Relaxed structures from a DFT study of N on O's site near the interface of amorphous Al2O3 on amorphous InGa3Zn2O8

They can include metastable forms and reference structures, such as a clean host or a free molecule. Learned potentials proposed many of the starting structures, and made any amorphous part.

A periodic cell (Al52Ga30In10NO157Zn20, charge +3, net moment 2 μB), relaxed in r2SCAN:
270
Lattice="11 0 0 0 11 0 0 0 25.3497" pbc="T T T"
Al 0.577 0.821 -0.001
O 7.924 9.473 0.257
O 0.376 9.948 0.291
Ga 8.459 4.018 0.421
In 2.54 3.894 0.526
O 5.579 7.103 0.468
Zn 7.704 0.406 0.742
Zn 3.692 0.679 0.743
Ga 9.672 9.141 0.934
Ga 3.538 7.329 0.994
Ga 5.549 5.165 1.069
O 5.816 3.161 1.228
O 3.716 5.452 1.219
O 9.124 5.52 1.237
O 1.652 7.79 1.195
In 0.145 6.253 1.343
O 3.073 2.265 1.706
O 9.028 2.817 1.666
O 3.393 10.052 1.687
O 0.446 1.021 1.837
Zn 10.97 2.884 1.807
Zn 1.523 9.742 1.938
O 6.32 0.348 2.14
O 9.074 10.608 2.135
O 0.934 4.446 2.303
O 9.938 7.861 2.328
Ga 6.063 2.067 2.654
O 6.063 5.52 2.83
Zn 8.413 6.454 2.834
O 4.051 7.791 2.757
O 7.268 8.021 2.873
Ga 10.348 0.382 3.236
Zn 8.749 3.64 3.392
Ga 5.71 7.295 3.422
Ga 3.941 9.824 3.425
In 7.356 10.013 3.421
Ga 2.881 1.991 3.488
O 0.459 9.848 3.621
O 0.969 6.701 3.752
O 7.319 2.424 3.943
O 4.691 2.532 3.886
Zn 4.825 4.57 3.948
Ga 10.776 8.101 3.974
O 2.945 0.301 4.094
Ga 1.342 4.792 4.086
Zn 2.816 7.13 4.245
O 10.031 1.906 4.29
O 8.73 5.257 4.336
O 5.511 9.7 4.363
O 1.816 2.942 4.587
O 3.153 5.245 4.672
O 8.731 10.68 4.887
O 3.037 8.873 4.987
Ga 8.322 1.502 5.233
O 5.307 7.198 5.214
Zn 1.719 10.329 5.159
Ga 5.492 2.423 5.603
O 5.911 4.231 5.64
O 10.024 7.97 5.602
O 0.538 4.7 5.795
Zn 10.673 2.94 5.906
Ga 4.691 8.826 5.976
O 6.665 1.108 6.109
In 7.787 5.009 6.244
Zn 4.772 5.843 6.415
O 8.739 2.866 6.5
In 2.428 3.826 6.563
Zn 10.737 6.306 6.591
O 0.579 10.272 6.649
O 4.035 2.405 6.739
In 9.099 9.534 6.664
O 4.533 10.434 6.959
O 7.058 9.126 7.155
O 0.929 2.443 7.426
O 1.35 7.043 7.393
Ga 6.31 10.783 7.402
O 9.191 5.735 7.506
Zn 1.477 0.573 7.743
O 3.625 5.065 7.743
O 6.299 5.98 7.651
O 4.209 8.023 7.749
Ga 0.854 8.722 7.735
O 8.803 0.215 8.041
O 10.106 8.814 8.419
Ga 4.42 1.891 8.455
In 7.999 2.195 8.455
Ga 3.835 9.768 8.63
O 6.103 1.15 8.692
Zn 2.866 6.698 8.659
In 6.158 7.798 8.758
O 3.114 0.715 8.877
Ga 5.428 4.802 8.936
O 2.014 9.498 8.882
O 7.103 3.971 9.092
Ga 0.337 2.716 9.199
Zn 8.753 5.091 9.259
O 9.611 3.187 9.489
O 5.468 9.688 9.58
O 0.218 0.849 9.671
O 4.484 3.27 9.659
Ga 9.56 10.904 9.742
O 1.594 3.939 9.761
O 4.822 6.289 9.923
Ga 9.479 7.864 9.851
O 7.747 7.317 9.976
Zn 1.869 0.029 10.334
O 10.024 6.206 10.37
Zn 6.273 0.201 10.543
O 8.179 0.959 10.536
O 2.04 6.942 10.539
Ga 3.042 3.328 10.779
O 9.782 9.437 10.922
In 0.745 5.399 11.121
O 2.938 9.802 11.303
O 2.416 1.749 11.516
In 9.086 2.572 11.597
Ga 4.397 6.343 11.705
Zn 7.81 6.293 11.713
Ga 2.102 8.293 11.812
O 10.94 3.534 11.913
O 5.286 0.982 12.02
O 3.445 4.682 11.986
O 8.192 4.441 12.124
O 6.025 6.827 12.425
Zn 3.636 0.154 12.489
Ga 9.786 9.059 12.75
O 10.258 1.096 12.779
Ga 1.042 1.536 12.776
O 3.424 7.472 12.861
O 8.431 7.812 12.95
O 0.572 8.306 12.977
O 0.63 5.619 13.275
Ga 6.16 1.803 13.368
O 1.925 0.044 13.486
Ga 6.666 8.208 13.521
O 7.999 2.101 13.601
O 5.939 3.624 13.594
Al 10.988 4.044 13.617
Zn 4.068 4.083 13.67
Al 7.779 4.061 13.795
O 6.51 9.997 13.772
O 1.191 2.835 14.044
Al 0.633 7.034 14.265
O 9.632 10.021 14.308
Ga 9.403 0.95 14.51
O 9.515 4.046 14.586
Al 3.686 7.482 14.623
O 7.468 5.56 14.785
O 4.112 5.685 14.91
O 5.494 1.293 15.073
O 5.62 7.601 15.053
O 3.28 9.22 15.121
Al 1.918 10.425 15.106
O 2.054 6.816 15.271
O 10.228 7.263 15.296
Al 6.468 10.776 15.321
O 3.228 3.381 15.403
Al 5.792 5.788 15.505
Al 1.401 2.479 15.792
Al 2.523 5.093 15.778
Al 8.648 6.518 15.801
Al 9.833 8.998 15.763
O 8.079 0.345 15.872
O 10.5 1.899 15.886
O 2.208 0.905 16.016
Al 4.746 2.653 16.033
O 0.546 9.665 16.035
O 0.83 4.27 16.131
O 8.19 8.244 16.153
Al 9.845 3.586 16.347
O 5.752 4.082 16.314
O 5.748 9.765 16.561
Al 4.064 9.347 16.709
O 8.124 2.939 16.851
Al 6.513 8.112 16.926
O 8.987 5.208 17.041
O 6.669 6.286 17.052
Al 7.247 4.495 17.168
Al 8.073 1.274 17.371
O 4.271 7.746 17.362
O 4.292 1.906 17.529
O 2.716 5.277 17.53
O 2.91 10.185 17.652
Al 2.704 1.004 17.848
O 1.592 2.514 17.781
Al 1.105 9.639 17.75
Al 2.855 6.951 18.021
Al 1.254 4.337 18.141
O 6.594 0.73 18.203
O 10.381 3.508 18.207
O 1.45 7.981 18.166
O 10.262 9.144 18.325
O 9.425 0.897 18.466
Al 0 1.842 18.543
O 0.933 0.202 18.624
O 0.277 5.811 18.571
O 6.965 8.678 18.602
Al 9.689 5.122 18.855
Al 5.166 1.642 19.037
N 6.849 4.025 19.049
Al 10.835 7.51 18.978
O 9.016 6.803 19.166
Al 6.551 10.312 19.334
O 5.777 3.466 19.371
Al 9.584 10.39 19.409
O 3.498 0.976 19.626
O 3.329 6.771 19.715
Al 7.549 7.501 19.815
O 1.887 4.211 20.017
O 5.018 9.557 19.977
O 5.931 6.649 20.145
O 0.507 1.892 20.272
Al 4.609 7.86 20.267
O 8.049 10.348 20.281
Al 1.053 0.158 20.489
O 5.931 1.003 20.509
O 9.794 4.768 20.615
O 2.215 9.733 20.601
O 0.239 7.551 20.709
Al 3.79 10.596 20.71
Al 2.864 5.45 20.771
O 10.506 10.387 20.898
Al 1.338 3.033 21.246
O 4.313 4.656 21.486
Al 5.825 5.591 21.519
Al 0.07 5.886 21.51
O 7.541 8.061 21.466
Al 1.793 8.161 21.576
Al 6.867 1.592 21.845
O 3.753 8.097 21.838
O 1.823 6.244 21.933
Al 7.996 9.639 21.933
O 8.455 2.418 22.093
Al 9.018 4.296 22.145
O 7.343 5.004 22.224
O 1.197 0.449 22.268
O 2.753 2.514 22.285
O 0.369 3.964 22.384
O 4.04 10.988 22.464
Al 4.213 3.381 22.736
Al 10.837 10.309 22.731
O 7.017 10.981 22.7
O 5.782 2.572 22.847
O 9.855 6.051 22.805
O 9.367 9.264 22.986
Al 2.622 0.892 23.094
O 5.416 6.397 23.083
O 1.021 8.894 23.071
Al 4.388 7.81 23.449
Al 9.443 7.571 23.595
Al 5.45 10.748 23.556
Al 8.995 1.934 23.74
Al 6.939 5.849 23.76
O 10.227 0.698 23.991
O 5.567 9.053 24.01
O 9.408 3.726 24.061
Al 0.206 4.059 24.124
O 7.838 7.217 24.267
O 4.175 3.533 24.477
O 3.056 7.889 24.57
O 2.247 0.605 24.738
Al 5.818 2.579 24.806
Al 1.235 8.402 24.809
O 5.196 0.864 24.866
O 7.629 1.923 24.852
O 6.826 4.626 24.997
O 1.077 5.266 25.004
O 10.482 7.725 25.018
O 0.681 2.691 25.156
Al 6.731 8.286 25.172

A periodic cell (Al52Ga30In10NO157Zn20, charge +5), relaxed in r2SCAN:
270
Lattice="11 0 0 0 11 0 0 0 25.3497" pbc="T T T"
O 5.714 6.979 0.177
O 7.943 9.551 0.208
O 0.333 9.982 0.293
Ga 8.457 4.095 0.405
In 2.502 3.912 0.575
Zn 3.67 0.714 0.71
Zn 7.685 0.456 0.77
Ga 3.398 7.351 0.953
Ga 9.638 9.174 0.954
Ga 5.504 5.13 1.108
O 3.688 5.515 1.18
O 9.076 5.609 1.209
O 1.573 7.826 1.159
O 5.734 3.156 1.271
In 0.098 6.277 1.364
O 3.017 2.265 1.726
O 9.003 2.889 1.653
O 3.346 10.106 1.689
O 0.401 1.027 1.82
Zn 10.941 2.887 1.808
Zn 1.482 9.837 1.938
O 6.289 0.358 2.158
O 9.04 10.636 2.151
O 0.905 4.451 2.306
O 9.906 7.899 2.349
Ga 6.03 2.07 2.688
O 4.047 7.817 2.658
O 6.028 5.564 2.829
Zn 8.365 6.501 2.83
O 7.209 8.065 2.769
Ga 10.315 0.403 3.251
Zn 8.712 3.686 3.387
Ga 5.679 7.348 3.412
Ga 3.921 9.861 3.409
In 7.338 10.03 3.434
Ga 2.863 2.002 3.514
O 0.437 9.877 3.633
O 0.941 6.711 3.718
O 7.307 2.453 3.945
O 4.665 2.556 3.914
Zn 4.83 4.6 3.988
Ga 10.766 8.123 3.985
O 2.942 0.316 4.135
Ga 1.32 4.797 4.092
Zn 2.808 7.128 4.166
O 10.014 1.937 4.285
O 8.697 5.306 4.33
O 5.488 9.654 4.345
O 1.792 2.952 4.612
O 3.129 5.261 4.654
O 3.012 8.857 4.942
O 8.723 10.702 4.892
Ga 8.31 1.531 5.233
O 5.273 7.188 5.197
Zn 1.703 10.314 5.165
Ga 5.47 2.439 5.625
O 10.051 8.006 5.636
O 5.901 4.245 5.667
O 0.524 4.719 5.806
Zn 10.676 2.943 5.903
Ga 4.637 8.804 5.965
O 6.646 1.112 6.091
In 7.786 5.023 6.248
O 8.73 2.891 6.506
Zn 4.77 5.864 6.45
In 2.422 3.846 6.574
Zn 10.73 6.319 6.599
In 9.118 9.572 6.681
O 0.602 10.274 6.692
O 4.019 2.406 6.764
O 4.518 10.41 6.953
O 7.09 9.14 7.187
O 0.93 2.443 7.432
Ga 6.295 10.78 7.365
O 9.172 5.787 7.522
O 1.298 7.046 7.48
Zn 1.542 0.596 7.712
O 6.306 5.982 7.677
O 4.212 7.999 7.748
O 3.619 5.073 7.767
Ga 0.841 8.739 7.796
O 8.855 0.251 8.031
Ga 4.434 1.884 8.47
In 8.014 2.181 8.461
O 10.096 8.911 8.536
Ga 3.847 9.745 8.639
O 6.115 1.125 8.687
Zn 2.856 6.697 8.68
In 6.179 7.8 8.769
O 3.126 0.703 8.888
O 2.039 9.461 8.933
Ga 5.449 4.8 8.961
O 7.122 3.959 9.113
Ga 0.351 2.68 9.205
Zn 8.783 5.05 9.235
O 9.632 3.173 9.511
O 5.459 9.661 9.602
O 0.228 0.835 9.732
O 4.506 3.263 9.673
Ga 9.601 10.83 9.722
O 1.598 3.92 9.779
Ga 9.463 7.872 9.925
O 4.862 6.281 9.971
O 7.722 7.372 10.076
Zn 1.879 10.996 10.338
O 9.965 6.182 10.441
Zn 6.311 0.163 10.525
O 8.215 0.902 10.543
O 2.037 6.911 10.565
Ga 3.059 3.324 10.782
O 9.765 9.415 11.032
In 0.731 5.378 11.108
O 2.959 9.793 11.33
O 2.465 1.745 11.545
In 9.142 2.483 11.594
Zn 7.893 6.201 11.706
Ga 4.476 6.293 11.755
Ga 2.167 8.262 11.818
O 10.979 3.477 11.932
O 3.501 4.644 12.018
O 5.359 0.895 12.064
O 8.214 4.331 12.173
Zn 3.663 0.147 12.479
O 6.118 6.685 12.532
Ga 1.083 1.537 12.794
O 10.299 1.072 12.877
O 3.503 7.452 12.888
Ga 9.835 9.025 12.85
O 0.642 8.313 13.002
O 8.545 7.67 13.097
O 0.641 5.6 13.278
Ga 6.196 1.682 13.436
O 1.983 0.069 13.522
Ga 6.767 8.127 13.535
Al 0.029 4.013 13.615
O 8.027 2.01 13.715
O 5.945 3.506 13.723
Zn 4.056 3.974 13.682
Al 7.818 3.897 13.814
O 6.6 9.893 13.88
O 1.241 2.832 14.088
Al 0.716 7.032 14.242
O 9.665 9.965 14.448
Ga 9.472 0.888 14.604
O 9.58 4.016 14.629
Al 3.725 7.463 14.665
O 4.111 5.622 14.9
O 7.499 5.301 14.967
O 5.512 1.154 15.149
O 5.722 7.5 15.08
O 3.413 9.243 15.101
Al 2.021 10.422 15.116
O 2.102 6.808 15.275
O 10.379 7.252 15.35
Al 6.555 10.689 15.407
O 3.25 3.347 15.484
Al 5.755 5.676 15.472
Al 8.843 6.444 15.668
Al 1.491 2.456 15.832
Al 2.534 5.099 15.795
Al 9.936 8.948 15.929
O 8.107 0.322 16.012
O 10.584 1.877 15.975
O 0.688 9.627 16.044
O 2.316 0.886 16.071
Al 4.728 2.502 16.059
O 8.236 8.073 16.137
O 0.885 4.262 16.197
Al 9.972 3.577 16.387
O 5.72 3.946 16.395
Al 4.128 9.307 16.713
O 5.864 9.684 16.734
Al 7.386 4.496 16.82
Al 6.532 7.87 16.798
O 8.165 2.939 16.974
O 9.085 5.21 17.014
O 6.581 6.088 17.072
O 4.23 7.642 17.162
Al 8.055 1.279 17.495
O 4.337 1.872 17.634
O 2.734 5.324 17.576
O 2.99 10.131 17.68
O 1.672 2.508 17.834
Al 1.21 9.617 17.752
Al 2.75 0.947 17.927
Al 2.946 7.013 18.147
O 10.244 9.1 18.136
O 10.44 3.5 18.242
Al 1.274 4.325 18.192
N 4.715 4.854 18.248
O 6.587 0.63 18.328
O 1.495 7.976 18.284
O 9.46 0.9 18.491
Al 0.045 1.822 18.532
O 6.852 8.25 18.499
O 0.985 0.186 18.612
O 0.295 5.799 18.58
Al 6.516 9.925 18.837
Al 9.721 5.085 18.893
O 4.598 4.04 18.973
Al 10.831 7.483 18.952
Al 5.179 1.479 19.135
O 9.049 6.768 19.191
Al 9.566 10.33 19.301
O 3.617 0.773 19.723
O 3.619 6.797 19.779
Al 7.514 7.269 19.785
O 5.049 9.544 19.788
O 7.963 10.081 19.95
O 1.936 4.304 20.037
O 6.083 6.228 20.112
O 0.576 1.923 20.258
O 6.107 2.353 20.277
Al 1.01 0.173 20.497
Al 5.062 7.85 20.489
O 2.062 9.679 20.571
O 9.743 4.75 20.661
O 0.121 7.544 20.694
Al 2.918 5.552 20.832
Al 3.732 10.255 20.774
O 10.424 10.429 20.805
Al 1.371 3.089 21.242
O 6.862 8.194 21.233
O 4.251 4.601 21.547
Al 0.074 5.868 21.534
Al 1.593 8.22 21.55
Al 5.822 5.416 21.619
Al 7.725 9.667 21.69
Al 6.845 1.919 21.76
O 3.901 8.433 21.777
O 1.852 6.419 21.9
O 8.469 2.538 22.132
Al 8.936 4.421 22.248
O 6.828 0.132 22.311
O 1.105 0.406 22.265
O 2.702 2.479 22.297
O 3.994 0.018 22.419
O 0.503 4.119 22.382
O 7.289 5.062 22.461
O 9.132 9.238 22.71
Al 10.652 10.337 22.662
Al 4.139 3.342 22.801
O 9.837 6.103 22.783
O 5.745 2.629 22.94
O 5.264 6.482 22.966
O 0.825 8.904 23.046
Al 2.549 0.853 23.06
Al 4.37 7.968 23.423
Al 9.395 7.627 23.546
Al 5.434 10.88 23.47
Al 8.979 1.988 23.752
O 10.145 0.674 23.956
Al 6.654 6.007 23.99
O 5.59 9.184 23.983
O 9.437 3.779 24.069
Al 0.229 4.09 24.123
O 7.779 7.312 24.116
O 4.106 3.556 24.526
O 3.015 8.008 24.535
O 2.212 0.588 24.716
Al 5.81 2.627 24.842
Al 1.141 8.472 24.798
O 5.185 0.905 24.852
O 7.614 1.933 24.851
O 6.769 4.588 25.035
O 1.054 5.301 25.036
O 10.389 7.802 24.994
O 0.656 2.689 25.121
Al 6.759 8.381 25.106
Al 0.543 0.83 25.324

A periodic cell (Al52Ga30In10NO157Zn20, charge +5), relaxed in HSE06:
270
Lattice="11 0 0 0 11 0 0 0 25.3497" pbc="T T T"
Al 0.639 0.885 -0.002
O 8.069 9.629 0.21
O 0.409 10.034 0.302
Ga 8.601 4.212 0.505
In 2.624 3.986 0.557
Zn 3.754 0.677 0.681
Zn 7.839 0.52 0.811
O 3.914 5.652 0.904
Ga 3.62 7.592 0.896
Ga 9.731 9.209 0.996
O 5.865 3.018 1.211
Ga 5.529 4.865 1.174
O 1.725 7.91 1.222
O 9.338 5.613 1.365
In 0.307 6.342 1.453
O 3.458 10.05 1.645
O 3.169 2.307 1.678
O 9.087 2.903 1.665
O 0.509 1.078 1.849
Zn 0.038 2.951 1.792
Zn 1.572 9.872 1.963
O 6.382 0.32 2.131
O 9.135 10.669 2.191
O 1.103 4.461 2.304
O 10.007 7.968 2.394
Ga 6.102 1.999 2.718
O 4.179 7.804 2.676
O 6.032 5.471 2.824
O 7.315 7.999 2.848
Zn 8.561 6.525 2.93
Ga 10.42 0.447 3.266
Ga 5.779 7.26 3.412
Ga 4.035 9.835 3.382
In 7.42 9.985 3.413
Ga 2.943 2.008 3.46
Zn 8.783 3.62 3.451
O 0.991 6.723 3.712
O 0.526 9.925 3.66
O 7.379 2.381 3.948
O 4.745 2.525 3.909
O 3.015 0.304 4.023
Ga 10.862 8.183 4.021
Zn 4.891 4.575 4.094
Ga 1.423 4.79 4.109
Zn 2.873 7.149 4.108
O 10.05 1.92 4.337
O 8.686 5.249 4.382
O 5.582 9.697 4.35
O 1.914 2.958 4.591
O 3.194 5.304 4.655
O 3.123 8.864 4.899
O 8.722 10.656 4.935
O 5.376 7.166 5.19
Zn 1.849 10.332 5.171
Ga 8.325 1.469 5.276
O 10.072 7.991 5.62
Ga 5.458 2.38 5.665
O 5.904 4.171 5.732
O 0.566 4.693 5.777
Ga 4.757 8.807 5.933
Zn 10.626 2.986 5.965
O 6.654 1.091 6.138
In 7.748 4.992 6.279
O 8.719 2.834 6.539
Zn 4.709 5.954 6.492
In 2.423 3.793 6.588
Zn 10.734 6.287 6.597
In 9.053 9.483 6.684
O 0.714 10.252 6.668
O 3.994 2.347 6.775
O 4.53 10.394 6.941
O 7.029 9.091 7.161
O 0.907 2.462 7.449
O 1.316 7.027 7.431
Ga 6.299 10.754 7.411
O 9.186 5.693 7.503
Zn 1.484 0.614 7.729
O 6.279 5.954 7.677
O 4.231 7.959 7.676
O 3.592 5.036 7.754
Ga 0.861 8.718 7.762
O 8.763 0.178 8.047
O 10.099 8.816 8.436
Ga 4.391 1.833 8.489
In 7.965 2.155 8.477
Ga 3.827 9.698 8.583
O 6.075 1.101 8.714
Zn 2.805 6.662 8.699
In 6.139 7.761 8.776
O 3.087 0.644 8.877
Ga 5.392 4.764 8.934
O 2.058 9.352 8.96
O 7.068 3.931 9.088
Ga 0.304 2.674 9.223
Zn 8.733 5.04 9.245
O 9.579 3.133 9.52
O 5.426 9.629 9.572
O 0.2 0.806 9.668
O 4.435 3.234 9.658
Ga 9.543 10.859 9.729
O 1.536 3.904 9.804
O 4.776 6.252 9.924
Ga 9.46 7.836 9.856
O 7.727 7.306 9.989
Zn 1.847 10.943 10.319
O 9.959 6.166 10.406
O 8.162 0.903 10.55
Zn 6.23 0.143 10.552
O 1.958 6.873 10.582
Ga 3.002 3.297 10.786
O 9.773 9.408 10.93
In 0.669 5.34 11.149
O 2.849 9.77 11.401
O 2.379 1.732 11.549
In 9.064 2.496 11.604
Zn 7.834 6.238 11.722
Ga 4.387 6.279 11.709
Ga 2.062 8.228 11.831
O 10.931 3.436 11.963
O 3.417 4.637 11.994
O 5.25 0.892 12.052
O 8.222 4.354 12.149
O 6.021 6.762 12.426
Zn 3.545 0.147 12.522
Ga 0.976 1.574 12.788
Ga 9.768 9.054 12.754
O 10.19 1.096 12.865
O 3.405 7.405 12.854
O 8.418 7.804 12.94
O 0.532 8.277 13.021
O 0.485 5.569 13.284
Ga 6.09 1.775 13.365
O 1.824 0.082 13.533
O 5.884 3.601 13.523
Ga 6.658 8.165 13.479
O 7.916 2.034 13.697
Zn 3.979 4.001 13.675
Al 10.895 3.987 13.661
Al 7.747 3.968 13.79
O 6.459 9.921 13.863
O 1.107 2.812 14.132
Al 0.572 6.978 14.265
O 9.559 10.01 14.336
Ga 9.346 0.936 14.584
Al 3.614 7.401 14.606
O 9.452 3.943 14.682
O 7.471 5.519 14.687
O 4.068 5.617 14.904
O 5.572 7.549 15.001
O 5.405 1.232 15.066
O 3.155 9.18 15.062
Al 1.784 10.41 15.112
O 2.003 6.737 15.242
Al 5.781 5.619 15.34
O 10.186 7.204 15.318
Al 6.423 10.777 15.34
O 3.179 3.335 15.451
Al 9.758 8.925 15.723
Al 2.485 5.056 15.825
Al 8.614 6.429 15.77
Al 1.35 2.448 15.864
O 7.979 0.298 16.029
O 10.428 1.837 16.022
Al 4.689 2.579 16.038
O 2.143 0.855 16.079
O 5.805 3.928 16.148
O 8.1 8.153 16.079
O 0.463 9.615 16.101
O 0.802 4.23 16.226
Al 9.796 3.526 16.457
Al 3.893 9.297 16.617
Al 6.338 7.879 16.68
O 5.606 9.81 16.668
O 6.578 6.136 16.905
O 8.069 2.858 17.118
Al 7.188 4.402 17.133
O 8.913 5.152 17.073
O 4.247 7.705 17.2
Al 8.021 1.184 17.562
O 4.306 1.861 17.57
O 2.699 5.291 17.57
O 2.89 10.148 17.693
Al 1.061 9.608 17.82
Al 2.667 0.974 17.887
O 1.576 2.492 17.85
Al 2.947 6.936 18.092
Al 1.246 4.327 18.173
O 10.339 3.475 18.296
O 1.528 7.956 18.251
O 6.792 8.418 18.335
O 6.537 0.578 18.456
O 10.31 9.102 18.453
Al 6.012 9.939 18.472
Al 10.953 1.806 18.62
O 0.254 5.787 18.564
O 0.931 0.203 18.682
O 9.333 0.766 18.678
O 5.09 4.469 18.914
N 6.28 4.521 18.885
Al 9.669 5.122 18.92
Al 10.902 7.467 19.025
Al 5.124 1.631 19.106
O 9.06 6.842 19.184
Al 9.48 10.205 19.555
O 3.572 0.892 19.664
O 3.645 6.772 19.74
Al 7.682 7.737 19.658
O 4.946 9.566 19.849
O 6.922 4.864 19.919
O 1.941 4.283 20.058
O 0.541 1.94 20.325
O 6.078 2.372 20.283
O 8.065 9.362 20.38
Al 0.959 0.19 20.55
Al 4.724 7.936 20.499
O 2.086 9.711 20.624
O 9.88 4.865 20.682
O 6.304 7.182 20.69
Al 3.665 10.472 20.699
Al 3.014 5.473 20.779
O 0.258 7.551 20.753
O 10.364 10.543 21.001
Al 1.384 3.102 21.273
Al 6.038 5.58 21.495
Al 0.194 5.898 21.543
O 4.433 4.725 21.552
Al 7.002 2.139 21.676
Al 1.749 8.202 21.663
O 1.958 6.332 21.896
O 3.806 8.306 21.952
O 8.625 2.68 22.136
Al 7.791 9.794 22.107
O 7.095 0.425 22.161
O 4.085 0.1 22.325
O 1.216 0.442 22.301
O 2.801 2.581 22.303
Al 9.142 4.474 22.256
O 0.465 4.07 22.436
O 7.464 5.098 22.44
Al 4.276 3.445 22.775
Al 10.757 10.378 22.786
O 5.849 2.635 22.93
O 9.984 6.135 22.854
O 9.235 9.262 22.948
Al 2.658 0.945 23.066
O 5.442 6.414 23.098
O 0.858 8.914 23.09
Al 5.63 0.055 23.191
O 6.351 9.376 23.202
Al 4.409 7.781 23.578
Al 9.553 7.627 23.662
Al 9.055 2.065 23.765
Al 6.918 5.936 23.891
O 10.234 0.761 23.996
O 9.496 3.838 24.174
Al 0.296 4.133 24.182
O 7.888 7.315 24.219
O 4.239 3.483 24.53
O 2.923 7.98 24.467
O 2.3 0.644 24.71
O 5.268 0.75 24.74
O 7.661 1.921 24.809
Al 5.857 2.454 24.8
Al 1.217 8.498 24.841
Al 6.883 8.657 24.799
O 1.161 5.325 25.07
O 10.51 7.801 25.106
O 0.753 2.736 25.162
O 5.313 8.015 25.193
O 6.927 4.869 25.253
